First-principles data

Task: estimate the derived from the study of a defect (r2SCAN, against HSE06's band edges), and from the study of self-trapping (r2SCAN, with the carrier's self-interaction removed) result for K2NiF4-type Ba2ZrO4.
Answer: cost of replacing a hole by a proton -1.23 eV